Calculated properties

Q: What does r2SCAN+rVV10 give for Ti-doped polar orthorhombic ZrO2 (Pca2₁) with Ti on 6.25% of cation sites (+3% biaxial strain relative to the polar phase's (001) plane, lowest-energy orientation for this phase, one Zr30Ti2O64 SQS cell)?
A: The Bader charge of Ti (average) is 2.36 e, the Bader charge of Zr (average) is 2.69 e and the Bader charge of O (average) is -1.33 e.

Task: estimate the r2SCAN+rVV10 result for Hf0.5Zr0.5O2 in the antipolar Pbca structure with a cation-site Ti doping level of 6.25% (-3% biaxial strain relative to the polar phase's (001) plane, lowest-energy orientation for this phase, one Hf15Zr15Ti2O64 SQS cell).
Answer: Bader charge of Ti (average) 2.35 e, Bader charge of Hf (average) 2.73 e, Bader charge of Zr (average) 2.69 e and Bader charge of O (average) -1.34 e